First-principles data

With ωB97X-D3(BJ), we obtain for gaseous SiEt2⁺ (doublet, cation of: diethylsilicon) a q<sub>Hirshfeld</sub>(Si) of 0.58 e, a least positive Hirshfeld charge on one ethyl ligand of 0.16 e, a most positive Hirshfeld charge on one ethyl ligand of 0.26 e, a Hirshfeld atomic spin population of silicon of 0.71, a lowest Hirshfeld spin population on one ethyl ligand of 0.14 and a highest Hirshfeld spin population on one ethyl ligand of 0.15.

With rev-vdW-DF2, we obtain for Mo(OH)Cl<sub>4</sub>* + H* → MoCl<sub>4</sub>* + H<sub>2</sub>O* on Mo(111) (remark: this method puts whole depositions too far uphill) a reaction energy with each species adsorbed separately of 1.21 eV.

With r2SCAN on HSE06 geometries, we obtain for the Zn-Ga pair (Zn<sub>Si</sub>–Ga<sub>Si</sub>) in diamond cubic Si [Fd-3m] (charge 0, spin 1/2, about Cs symmetry, nucleus: Si with 1 Zn at 2.32 Å and 3 Si at 2.33 to 2.36 Å, 4.06 Å from the atom with the most spin) (remark: probably depends on the cell's size) a site spin magnetisation (Voronoi-cell integration) of 0.003 electrons.

With r2SCAN+rVV10, we obtain for a substrate-free Hf<sub>0.5</sub>Zr<sub>0.5</sub>O<sub>2</sub> film 8 cation layers thick, cut parallel to the (110) plane of the monoclinic P21/c crystal (Hf planes alternating with Zr planes, H<sub>2</sub>O coverage: 1 per 38 Å² cell on each face) (remark: not checked against measurements; sensitive to the arrangement of H) an avg. O bond length (O CN = 3, lower-E<sub>vac</sub> side) of 2.10 angstrom, an average Bader charge of 3-fold cation-coordinated oxygen at the lower-vacuum-level surface of -1.30 e, an average bond length of OH bonded to 1 cation on the surface with the lower vacuum level of 2.04 angstrom, a mean Bader charge on OH coordinated to 1 cation on the lower-vacuum-level side of -0.68 e, an average bond length of 2-fold cation-coordinated OH at the termination with the lower vacuum level of 2.14 angstrom and an average Bader charge of OH bonded to 2 cations on the surface with the lower vacuum level of -0.69 e.

With LAK on r2SCAN geometries, we obtain for an O atom (bonded to 2 In and 1 Zn; to 2 In and 2 Zn without the defect; 1.55 Å from the defect) at interstitial H (charge -1; as a hydroxyl; nearest metals Zn at 2.3 Å, Zn at 2.4 Å, Zn at 2.5 Å, In at 2.8 Å and Zn at 3.0 Å) in amorphous indium zinc oxide with an atomic In:Zn ratio of 1:2 (remark: such values missed their lab check; a learned potential made the glass; metals trap two of the electrons, and in HSE06 such forms are almost never as stable as charge +1) a ¹⁷O C_Q of -3.65 MHz.

Calculations on Ti(CH<sub>3</sub>)Cl<sub>3</sub>* + SiH<sub>3</sub>* → Ti(CH<sub>3</sub>)Cl<sub>2</sub>* + SiH<sub>3</sub>Cl* on C54-TiSi<sub>2</sub>(111) (Si termination) with RPBE//rev-vdW-DF2 (remark: this method puts whole depositions too far uphill; a pose that displaces a surface atom is lower; a pose with a barely broken bond is lower) yield a reaction energy with each species adsorbed separately of 0.62 eV.

With PBEsol on r2SCAN+rVV10 geometries, we obtain for an isolated slab with 5 metal-atom layers built from bulk P42/nmc HfO<sub>2</sub> in the (101) orientation (indexing cell: 3.6 × 3.6 × 5.2 Å, in-plane lattice: relaxed, reference area: as cut, surfaces: bare) (remark: not checked against measurements; the film left that phase as it relaxed, and what it became depends on the search) a slab energy in excess of the bulk crystal divided by the total area of both surfaces of 0.773 J m⁻², an E − E(bulk monoclinic P21/c) of 350.5 meV per cation and a vacuum-level difference ΔE<sub>vac</sub> between the two sides (absolute value) of 0.01 eV.

Calculations on the bimolecular gas-phase insertion step SiF<sub>2</sub> + MoO<sub>2</sub>Cl<sub>2</sub> → MoO<sub>2</sub>(SiClF<sub>2</sub>)Cl with transition-state theory with Eckart tunneling on PW6B95-D3(BJ)//ωB97X-D3(BJ) (remark: the same calculation in ωB97M-V missed its lab check on rates; a lower saddle may exist; may be far slower at low pressure) yield a decadic logarithm of the reaction rate constant in cm³ per molecule per second at 100 °C in the high-pressure limit of -14.7, a decadic logarithm of the reaction rate constant in cm³ per molecule per second at 200 °C in the high-pressure limit of -14.7, a decadic logarithm of the reaction rate constant in cm³ per molecule per second at 300 °C in the high-pressure limit of -14.7 and a decadic logarithm of the reaction rate constant in cm³ per molecule per second at 400 °C in the high-pressure limit of -14.6.

With r2SCAN-D4/SMD//B3LYP-D4 with no outer waters, we obtain for the aqueous conversion of [Y(C2H4NO2)(H2O)6]²⁺ (dodecahedral, singlet, ligand bound by 1 amine N and 1 carboxyl O) to [Y(C2H5NO2)(OH)(H2O)7]²⁺ (capped square antiprismatic, singlet, ligand bound by 1 carboxyl O, protonated at amine N) (balanced by liquid water; ligand, in any protonation state: glycinate) (remark: not checked against measurements) a standard Gibbs energy change at 25 °C of 17.0 kJ mol⁻¹.

With PBE0-D3(BJ)/SMD//B3LYP-D4 with no outer waters and a literature proton hydration energy, we obtain for the aqueous equilibrium C6H6O ⇌ C6H5O⁻ + H⁺ (ligand, in any protonation state: phenolate) (remark: the same calculation in ωB97M-V/SMD missed its lab check; the method's mean absolute error on like measurements is 3.8 log units) an acid dissociation exponent at 25 °C of 16.4.

Calculations on the vacancy-C pair (V<sub>N</sub>–C<sub>N</sub>) in wurtzite AlN (charge state +3, total spin 1/2, point group approx. Cs) with DD-PBE0 on HSE06 geometries yield a sum of Al atomic spin populations of 0.12 electrons, a sum of C atomic spin populations of 0.64 electrons and a sum of N atomic spin populations of 0.25 electrons.

Calculations on A15 Mo3Al [Pm-3n] with r2SCAN + spin-orbit coupling + Boltzmann transport (remark: the same calculation in r2SCAN missed its lab check) yield a λ<sub>mfp</sub> at 295 K, from ρλ/ρ<sub>e</sub>-ph of 6.67 nm and a current-weighted electron mean free path at 295 K of 7.19 nm.

Calculations on MeCpH adsorbed on Rh(211) (MeCpH: 1-methylcyclopentadiene) with r2SCAN+rVV10//rev-vdW-DF2 (remark: the same calculation in rev-vdW-DF2 missed its lab check; the slab's lower magnetic state isn't used) yield an adsorption energy (negative values indicate binding) of -3.26 eV and a formation energy with CH<sub>4</sub>(g) and H<sub>2</sub>(g) as reference states of 4.05 eV.

With RPBE at r2SCAN's lattice, we obtain for the F-N pair (F<sub>i</sub>–N<sub>O</sub>) in quartz (SiO<sub>2</sub>) [P3<sub>2</sub>21] (charge 0, C1 symmetry, local vibrational mode: the only one, shared by the defect's N and F, in a phonon gap) (remark: its lab check passed, but had no case like this) an ω<sub>harm</sub> of 950 1/cm.

Calculations on anatase TiO2 with 2 Al for Ti and 1 O vacancy in 8 formula units (lowest arrangement found, (101) film at +2% biaxial strain, space group P-1, the ideal anatase cell's axes) with PBEsol (remark: not checked against measurements; for one orientation of the dopants) yield a unit-cell dimension a of 3.385 angstrom, a lattice parameter b of 3.719 angstrom, a cell parameter along the c axis of 10.439 angstrom, a V<sub>cell</sub>/Z of 32.02 Å^3 and a largest deviation of α, β or γ from 90° of 12.1 °.

Calculations on Pt(MeCp)Me3 adsorbed on bare TiN(111), ending in Ti (1.08 intact molecules per nm²) with r2SCAN+rVV10 (remark: partly dissociated, with a bond stretched by over 18%; the slab's magnetism is unchecked; the slab's magnetism is probably much exaggerated; at best metastable, as a reacted form is lower in r2SCAN+rVV10) yield a deformation energy of the substrate of 0.22 eV, an adsorbate distortion energy of 5.75 eV, an adsorbate-slab interaction energy, excluding deformation energies of -8.77 eV and a nonlocal dispersion component of E<sub>ads</sub> of -0.76 eV.

With HSE06 on r2SCAN geometries, we obtain for an In atom (neighbours O at 2.06, 2.10, 2.11, 2.13 and 2.20 Å; nearest metal In at 3.13 Å; 5.08 Å from the defect) at an O vacancy (charge +1; the missing O was bonded to 1 In, 1 Ga and 1 Zn; nearest metals Ga at 1.9 Å, Zn at 2.3 Å, In at 2.6 Å, Zn at 3.0 Å and In at 3.5 Å) in amorphous mixed oxide of indium, gallium and zinc in the atomic proportions 4:2:3 (remark: not checked against measurements; a learned potential made the glass; it may ionize in a larger cell; this method's Ga and In couplings were 30 to 70% too small in two measured radicals; the isotropic part lacks core polarization; this form is never the stable one in HSE06) a ¹¹⁵In isotropic hyperfine coupling constant of 56.4 MHz, a smallest-magnitude principal value of the ¹¹⁵In hyperfine tensor of 54.5 MHz, a ¹¹⁵In hyperfine coupling tensor principal component (intermediate in magnitude) of 54.7 MHz and a principal ¹¹⁵In hyperfine coupling constant of greatest magnitude of 60.2 MHz.

Calculations on the surface reaction CH<sub>2</sub>CH(ad) → CH<sub>2</sub>(ad) + CH(ad) on Si-terminated MoSi<sub>2</sub>(10-11) (hexagonal phase) with rev-vdW-DF2 (remark: not checked against measurements) yield a reaction energy with each species adsorbed separately of -0.13 eV.

Calculations on a shorted capacitor of polar (Pca21) Hf0.5Zr0.5O2 (001) between Zr(0001) electrodes (8 cation planes thick, ordered alloy, hcp Zr strained to fit the film, abrupt single-domain model, polarization counted from cubic fluorite, planes counted from the interface that the polarization points away from) with r2SCAN+rVV10 (remark: not checked against measurements; the electrode is strained by up to 6.6%; an electrode reconstructed) yield a g(E<sub>F</sub>) for cation layer 7 of 0.020 per eV per cation and a g(E<sub>F</sub>) for cation layer 8 of 0.25 per eV per cation.

With PBE0-D3(BJ)//ωB97X-D3(BJ), we obtain for the gas-phase dissociative ionization e⁻ + HfMeCl2 → HfMeCl + Cl⁺ + 2 e⁻ (remark: not checked against measurements) a 0 K thermochemical threshold energy of 18.30 eV.

With r2SCAN-D4//ωB97X-D3(BJ), we obtain for the gas-phase dissociative ionization e⁻ + SiHFI → SiFI + H⁺ + 2 e⁻ (remark: not checked against measurements) a 0 K thermochemical threshold energy of 15.76 eV.

Calculations on SiClOCH(CH2N(CH3)2)(CH3) adsorbed on Ni/Si-terminated NiSi(010) (axes b < a < c) with rev-vdW-DF2 (remark: some starts fell apart, so it may be short-lived) yield a nearest surface Si distance from adsorbate N of 2.13 angstrom, a minimum Si-Si bond length between adsorbate and surface of 2.33 angstrom, a length of the longest C-C bond within the adsorbed species of 1.54 angstrom, a longest C-N bond length in the adsorbate of 1.51 angstrom, a C–O bond length in the adsorbate of 1.44 angstrom and an O–Si bond length in the adsorbate of 1.67 angstrom.

Calculations on the dissociation of WO<sub>2</sub>(NH<sub>2</sub>)<sub>2</sub> into WO(NH<sub>2</sub>)<sub>2</sub> and O in the gas phase with CCSD(T)//ωB97X-D3(BJ) (remark: not checked against measurements) yield a ΔE<sub>diss</sub>(0 K) of 7.15 eV.

Calculations on the gas-phase reaction GeF4(PMe3) → GeF4 + PMe3 with a collision-limit estimate on ωB97M-V//PBE0-D3(BJ) (remark: not checked against measurements) yield a log10 of an upper bound on the high-pressure rate constant in s⁻¹ at 200 °C of 9.4, a log10 of an upper bound on the high-pressure rate constant in s⁻¹ at 300 °C of 10.9 and a log10 of an upper bound on the high-pressure rate constant in s⁻¹ at 400 °C of 11.9.